Compound & Space group & System & Method & Remark & Result \\
\hline
MoZrS4 & P-3m1 & S_i^×, 48-atom cell & r²SCAN+rVV10 & doubtful: the cells may differ in a second way, such as a distortion that only some of them made, so their differences needn't come from the stated change & D(E) averaged from about 0.4 eV below to about 0.4 eV above E_F 0.270 states/eV per atom \\
AlFeMnMoV & R3m & - & HISS & - & D(E) averaged from about 0.2 eV below to about 0.2 eV above E_F 0.425 states/eV per atom \\
CuMoTi6 & I4/mmm & V_Mo^×, 32-atom cell, from the pure elements & PET-MAD-S 1.6 (machine-learned potential) & - & E_f 1.3 eV \\
KAgCO3 & Pcca & neutral O interstitial, 24-atom cell & rSCAN & - & net spin magnetisation per cell 2 μ_B; largest single-site spin moment (m_max) 0.727 μ_B \\
In5Ag4(100) slab & C2/m & 5.0 Å film & HISS & doubtful: it includes the strain energy of another functional's geometry & surface formation energy 0.6 J m⁻² \\
Ga2IrRuSr(100) slab & I-4m2 & 12.7 Å film & HSE06 hybrid DFT & doubtful: it includes the strain energy of another functional's geometry & surface formation energy 1.5 J m⁻² \\
Y2MgCa & P4/mmm & - & MACE-MPA-0 (machine-learned potential) & - & single-crystal elastic constant C44 29.59 GPa; polycrystalline Poisson's ratio ν (Hill average) 0.255; v_L (polycrystal) 4.427 km s⁻¹; S-wave velocity of the polycrystalline material 2.538 km s⁻¹; θ_D from the mean sound velocity 263.6 K \\
Ir2Si & Pnma & (001) surface, 15.3 Å film & r2SCAN meta-GGA & - & D(E) averaged from about 0.2 eV below to about 0.2 eV above E_F 0.513 states/eV per atom \\
ScVAu4 & P4/mmm & - & r2SCAN meta-GGA & - & average volume per atom 17 Å³/atom \\
Al9Cu2Pt4 & P-1 & Al_Cu^×, 30-atom cell & HSE06 hybrid DFT & - & D(E) averaged from about 0.4 eV below to about 0.4 eV above E_F 0.185 states/eV per atom \\
BaYZn2Ge2 & - & (11-20) film, about 8 Å thick (on the ordered crystal's own axes), with Hg for the outermost Zn & HSE06 hybrid DFT & - & E_vac − E_F 3.9 eV \\
AuNiNb6 & Pm-3 & Co_Ni, 1 in 4 & MS-PBEl & - & D(E) averaged from about 0.4 eV below to about 0.4 eV above E_F 1.143 states/eV per atom \\
Ti3FeN & Cmcm & (110) surface, 5.7 Å film & PBEsol+DMFT & - & calculated band gap E_g 0.0 eV \\
Co3NiCu3 & I4mm & (100) surface, 5.0 Å film & DFT (PBEsol) & - & magnetic moment per atom 0.8 μB/atom \\
Mo2MgSi2 & P4/mbm & O_i^×, 30-atom cell & r2SCAN meta-GGA & - & max. displacement of host atoms 0.214 Å \\
Hf3Zr2MnGaSb2 & Amm2 & - & vdW-DF2 & - & magnetic moment per atom 0.3 μB/atom \\
Al3CuY3Ge2 & P31m & V_Al^×, 27-atom cell, from the pure elements & PET-OMAD-S (machine-learned potential) & - & E_f 1.2 eV \\
Hg3SeTe2 & P3m1 & Hg_Se^× (site 2 of 2), 36-atom cell & r²SCAN+D3(BJ)-ATM & - & largest single-site spin moment (m_max) 0.000 μ_B \\
AgSrP(11-20) slab & P6_3/mmc & 6.5 Å film & r2SCAN meta-GGA & - & ionization potential (IP) 4.1 eV \\
HfSi2O6 & C2/c & - & DD-r²SCANH & - & calculated largest spacing between adjacent energy levels near the Fermi level 9.463 eV; calculated energy gap between occupied and unoccupied states 9.463 eV \\
HfZrTi2As2 & I4mm & - & r2SCAN meta-GGA & - & D(E) averaged from about 0.2 eV below to about 0.2 eV above E_F 0.455 states/eV per atom \\
WSn3Cd3O12 & R3 & V_Sn^×, 38-atom cell & BEEF-vdW & - & net spin magnetisation per cell 4 μ_B; largest single-site spin moment (m_max) 0.584 μ_B \\
SnMn3Ge2 & P6/mmm & Cd_Sn, 1 in 6 & vdW-DF2 & - & D(E) averaged from about 0.4 eV below to about 0.4 eV above E_F 0.750 states/eV per atom; spin polarisation near the Fermi level -9.78 %; net spin magnetisation per cell 35.22 μ_B; largest single-site spin moment (m_max) 2.136 μ_B \\
SrLa2Ag & P4mm & neutral Sr vacancy, 32-atom cell, from the pure elements & PET-OMat-S (machine-learned potential) & - & E_f 1.0 eV \\